## KCdFe2Br8 (C2/m)
r2SCAN+U+rVV10 results
NN Fe–Br separation: 2.35 Å
NN Cd–Br separation: 2.74 Å
NN K–Br separation: 3.30 Å

## LaZrTaIr2 (I-4m2)
DFT (r2SCAN) results
NN Ta–Ir separation: 2.63 Å
NN Zr–Ir separation: 2.63 Å
NN La–Ir separation: 3.47 Å

## K2CoPd2O6 (C2/m)
r2SCAN+U results
NN Pd–O separation: 2.03 Å
NN Co–O separation: 2.10 Å
NN K–O separation: 2.67 Å

## K2ThSi3O9 (P63/m)
DFT (r2SCAN) results
NN Si–O separation: 1.61 Å
NN Th–O separation: 2.31 Å
NN K–O separation: 2.81 Å

## CaMg3Cu2 (P6/mmm)
DFT (r2SCAN) results
NN Mg–Cu separation: 2.70 Å
NN Ca–Cu separation: 3.37 Å

## Sr5Ga9 (R-3m)
DFT (r2SCAN) results
shortest Ga–Ga bond length: 2.64 Å
NN Sr–Ga separation: 3.21 Å

## Y2PtSe (R3m)
r2SCAN+rVV10 results
NN Y–Pt separation: 2.80 Å
NN Y–Se separation: 3.02 Å

## CsCu2SnCl8 (P-1)
r2SCAN+rVV10 results
NN Cu–Cl separation: 2.22 Å
NN Sn–Cl separation: 2.37 Å
NN Cs–Cl separation: 3.43 Å

## Na4TcN3 (Cc)
DFT (r2SCAN) results
NN Tc–N separation: 1.78 Å
NN Na–N separation: 2.32 Å

## InSbF4 (P21/c)
r2SCAN+rVV10 results
NN Sb–F separation: 1.95 Å
NN In–F separation: 2.42 Å

## Ra3Yb4O9 (R32)
DFT (r2SCAN) results
NN Yb–O separation: 2.17 Å
NN Ra–O separation: 2.80 Å

## Ba2MgAg2 (P4/mbm)
DFT (r2SCAN) results
shortest Ag–Ag bond length: 2.88 Å
NN Ba–Ag separation: 3.36 Å
NN Mg–Ag separation: 3.40 Å

## Y5Sc (Cm)
DFT (r2SCAN) results
shortest Y–Y bond length: 3.49 Å
NN Y–Sc separation: 3.50 Å

## SrCdP4O12 (P21/c)
DFT (r2SCAN) results
NN P–O separation: 1.48 Å
NN Cd–O separation: 2.26 Å
NN Sr–O separation: 2.50 Å

## PuOF (P4/nmm)
r2SCAN+U results
NN Pu–O separation: 2.35 Å
NN Pu–F separation: 2.57 Å

## AgCrTiS4 (P1)
DFT (r2SCAN) results
NN Ti–S separation: 2.32 Å
NN Ag–S separation: 2.38 Å
NN Cr–S separation: 2.39 Å

## CaZrRh4 (F-43m)
DFT (r2SCAN) results
shortest Rh–Rh bond length: 2.61 Å
NN Ca–Rh separation: 3.06 Å
NN Zr–Rh separation: 3.06 Å

## RbCuMgCl6 (C2)
r2SCAN+rVV10 results
NN Cu–Cl separation: 2.18 Å
NN Mg–Cl separation: 2.37 Å
NN Rb–Cl separation: 3.23 Å

## BaAg2GaGe (P4/nmm)
DFT (r2SCAN) results
NN Ag–Ge separation: 2.67 Å
NN Ag–Ga separation: 2.69 Å
NN Ba–Ge separation: 3.49 Å

## Ti4SnC2Se (P-6m2)
DFT (r2SCAN) results
NN Ti–C separation: 2.15 Å
NN Ti–Se separation: 2.61 Å
NN Ti–Sn separation: 2.97 Å

## TiMnSi2 (Pbam)
DFT (r2SCAN) results
NN Mn–Si separation: 2.30 Å
NN Ti–Si separation: 2.59 Å

## C6H4ClIO (P21/c)
r2SCAN+rVV10 results
NN H–O separation: 0.99 Å
NN C–H separation: 1.08 Å
shortest C–C bond length: 1.38 Å
NN C–O separation: 1.38 Å
NN C–Cl separation: 1.73 Å
NN C–I separation: 2.09 Å

## Ti2Pd2AlSb (I-42d)
DFT (r2SCAN) results
NN Ti–Pd separation: 2.55 Å
NN Pd–Al separation: 2.59 Å
NN Pd–Sb separation: 2.67 Å

## Na2Ta3S8 (C2/m)
DFT (r2SCAN) results
NN Ta–S separation: 2.38 Å
NN Na–S separation: 2.84 Å